DFT results

DFT-PBEsol gives CuMnAs (space group Pmm2) (+1% biaxial strain in the (001) plane) a longest distance from As to its first shell of neighbours of 2.646 Å and a strain normal to the (001) plane of -0.586 %. DFT-PBE gives Al7PAs6 (space group Imm2) (-1% biaxial strain in the (001) plane) a longest distance from As to its first shell of neighbours of 2.478 Å and a strain normal to the (001) plane of 0.942 %. DFT-PBE predicts that In2Ga4PAs5 (space group Pm, no. 6) (+1.6% equibiaxial strain in (001)) has a longest distance from As to its first shell of neighbours of 2.697 Å and a strain normal to the (001) plane of -0.832 %. PBE+D3(BJ) predicts that As2Sb2SeTe5 (space group Pm, no. 6) (-1% equibiaxial strain in (001)) has a longest distance from As to its first shell of neighbours of 3.026 Å and a strain normal to the (001) plane of 1.116 %. DFT (LDA) gives BaZn2As2 (space group Pnma, no. 62) (-1.5% uniaxial strain parallel to [100]) a longest distance from As to its first shell of neighbours of 2.560 Å and a mean transverse strain of 0.382 %. DFT-PBEsol gives InGaAlAs3 (space group Pmm2, no. 25) (+0.75% uniaxial strain parallel to [001]) a longest distance from As to its first shell of neighbours of 2.616 Å. DFT-PBEsol predicts that InGaAsSb (space group Pmm2) (+1.5% biaxial strain in the (001) plane) has a longest distance from As to its first shell of neighbours of 2.658 Å and a strain normal to the (001) plane of -1.541 %. DFT-r2SCAN predicts that Pd2As (space group Cmc21, no. 36) (+0.75% equibiaxial strain in (001)) has a longest distance from As to its first shell of neighbours of 2.974 Å and a strain normal to the (001) plane of -0.746 %. DFT (LDA) gives In3Ga2P3As2 (space group Imm2, no. 44) (-1.5% equibiaxial strain in (010)) a longest distance from As to its first shell of neighbours of 2.566 Å and a strain normal to the (010) plane of 1.069 %. DFT-PBEsol gives Al3Ga3N4As2 (space group Amm2) (at 20 GPa) a longest distance from As to its first shell of neighbours of 2.394 Å and a change in volume of -14.76 %. DFT-PBEsol gives ordered In0.5Ga0.5As (space group Cm, no. 8) (+1.6% uniaxial strain parallel to [010]) a longest distance from As to its first shell of neighbours of 2.638 Å and a mean transverse strain of -0.432 %. DFT-PBE gives ZnSnPAs (space group I212121, no. 24) a longest distance from As to its first shell of neighbours of 2.637 Å. DFT-PBEsol gives MnVAs2Br2 (space group Pm, no. 6) (under an applied pressure of 1 GPa) a longest distance from As to its first shell of neighbours of 2.417 Å and a change in volume of -2.298 %. DFT-PBEsol predicts that NbAsP (space group Cm, no. 8) (-2.25% uniaxial strain parallel to [010]) has a longest distance from As to its first shell of neighbours of 3.337 Å and a mean transverse strain of 0.487 %. DFT-PBEsol predicts that InAlPAs (space group Pmm2, no. 25) (-0.75% equibiaxial strain in (001)) has a longest distance from As to its first shell of neighbours of 2.596 Å and a strain normal to the (001) plane of 0.823 %. DFT-PBEsol predicts that Sc2ZrAs2S2 (space group Pmmm, no. 47) (-3% equibiaxial strain in (010)) has a longest distance from As to its first shell of neighbours of 2.656 Å and a strain normal to the (010) plane of 0.767 %. DFT-PBEsol gives BaGa2As2 (space group P21/c, no. 14) (-1.5% equibiaxial strain in (010)) a longest distance from As to its first shell of neighbours of 2.565 Å and a strain normal to the (010) plane of 1.257 %. DFT-PBE predicts that Zn2As2O7 (space group C2/m) (+1.2% biaxial strain in the (010) plane) has a longest distance from As to its first shell of neighbours of 1.750 Å and a strain normal to the (010) plane of -1.293 %. DFT-PBE gives InGaAsBi (space group Pmm2, no. 25) a longest distance from As to its first shell of neighbours of 2.709 Å. DFT-PBE gives GaAlAsBi (space group Pmm2, no. 25) (+2% uniaxial strain parallel to [001]) a longest distance from As to its first shell of neighbours of 2.568 Å and a mean transverse strain of -0.594 %. DFT-PBEsol gives ordered AlP0.25As0.75 (space group Cm, no. 8) (-2.25% equibiaxial strain in (001)) a longest distance from As to its first shell of neighbours of 2.449 Å and a strain normal to the (001) plane of 1.868 %. PBE+D3(BJ) predicts that Bi4AsTe4Cl (space group C2/m, no. 12) (-3% equibiaxial strain in (100)) has a longest distance from As to its first shell of neighbours of 3.019 Å and a strain normal to the (100) plane of 3.446 %. DFT-PBEsol predicts that ordered Ga0.75Al0.25As (space group Pm, no. 6) (+2% equibiaxial strain in (001)) has a longest distance from As to its first shell of neighbours of 2.497 Å and a strain normal to the (001) plane of -0.837 %. DFT-PBE gives Ni4As3Bi (space group Pmm2) a longest distance from As to its first shell of neighbours of 2.764 Å. DFT-r2SCAN predicts that GaAl2B2As5 (space group Imm2, no. 44) (-2% uniaxial strain parallel to [100]) has a longest distance from As to its first shell of neighbours of 2.402 Å and a mean transverse strain of 0.368 %. DFT-r2SCAN gives In2Ga5As7 (space group P1) (-2.4% biaxial strain in the (100) plane) a longest distance from As to its first shell of neighbours of 2.622 Å and a strain normal to the (100) plane of 1.548 %. DFT-r2SCAN gives Cu6SbAsSe8 (space group Amm2, no. 38) (+0.75% equibiaxial strain in (001)) a longest distance from As to its first shell of neighbours of 2.488 Å and a strain normal to the (001) plane of -0.963 %. DFT-PBE gives GaBAsSb (space group Pmm2, no. 25) a longest distance from As to its first shell of neighbours of 2.449 Å. DFT-PBEsol predicts that Ga2AlAs3 (space group Imm2, no. 44) (+2% equibiaxial strain in (001)) has a longest distance from As to its first shell of neighbours of 2.476 Å and a strain normal to the (001) plane of -1.907 %. DFT-PBE gives LaAsTe3 (space group P21/m, no. 11) (-1.5% uniaxial strain parallel to [100]) a longest distance from As to its first shell of neighbours of 2.648 Å and a mean transverse strain of 0.320 %. DFT-PBE predicts that InGaPAs (space group Pmm2, no. 25) (-1.2% uniaxial strain parallel to [010]) has a longest distance from As to its first shell of neighbours of 2.633 Å and a mean transverse strain of 0.289 %. DFT-PBEsol gives In4NPAs2 (space group Cm, no. 8) (+0.8% equibiaxial strain in (001)) a longest distance from As to its first shell of neighbours of 2.682 Å and a strain normal to the (001) plane of -0.867 %.